Simulation summary

## HfZrPd (Fmmm)
DFT (PBE) results
volume: 20.1 Å³/atom

## Sn2P2S6 (R-3)
rev-vdW-DF2 results
net magnetic moment: 0.00 μB/atom